First-principles data

tetragonal O6Sc2Sr3 (space group I4/mmm) (+1.2% biaxial strain parallel to (001)) was studied in r2SCAN meta-GGA, where its calculated band gap E_g equals 3.1 eV.